First-principles data

Within r2SCAN, PuAc<sub>2</sub>Rb<sub>3</sub>O<sub>6</sub> in No. 12 is found to have an absolute local spin moment on Pu including SOC of 4.25 μ_B.

CuAcSb<sub>2</sub> in No. 129 was studied in r2SCAN+rVV10, where its mean ε2 over 800–2500 nm (interband only, no Drude term) equals 12.

Within r2SCAN+U+rVV10, CoLiCsBr<sub>4</sub> in No. 11 is found to have a density-of-states mass of conduction electrons of 13 m0, an effective DOS N<sub>c</sub> (T = 300 K) of 1.2e+21 cm⁻³, a separation between the lowest conduction band and the next one of the same spin of 0.02 eV, a hole effective mass m<sub>p</sub>* of 1.8 m0, a hole DOS mass m<sub>dh</sub> of 4.9 m0 and a N<sub>v</sub> at room temperature of 2.7e+20 cm⁻³.

Within r2SCAN, InRh<sub>2</sub>Y in No. 123 is found to have a number of 4d electrons per yttrium atom in filled states of 2.0, an yttrium 4d band centre (filled states only, Fermi level at zero) of -3.09 eV, a number of 4d electrons per rhodium atom in filled states of 8.5, a rhodium 4d band centre (filled states only, Fermi level at zero) of -2.51 eV, a number of 5s electrons per indium atom in filled states of 1.0 and an indium 5s band centre (filled states only, Fermi level at zero) of -6.73 eV.